the reaction N2* → 2 N* on Al-terminated γ-TiAl(110) was studied in r2SCAN+rVV10//rev-vdW-DF2 (remark: not checked against measurements; the slab's lower magnetic state isn't used), where its reaction energy (each species adsorbed separately) equals -3.25 eV.

the surface reaction CH3NC(CH3)NCHO* + O* ⟶ CH3NC(CH3)NCO* + OH* on the Cu(111) slab was studied in rev-vdW-DF2 (remark: not checked against measurements), where its reaction energy (each species adsorbed separately) equals 0.17 eV.

cyclo[C(CC)CCCHCHCH]* → cyclo[CCCCHCHCH]* + C2* on the Ru(10-15) surface was studied in optB88-vdW//rev-vdW-DF2 (remark: not checked against measurements), where its reaction energy (each species adsorbed separately) equals 0.10 eV.

the reaction HCOOH* + F* → HCOO* + HF* on Mo(111) was studied in r2SCAN+rVV10//rev-vdW-DF2 (remark: not checked against measurements), where its reaction energy (each species adsorbed separately) equals 0.40 eV.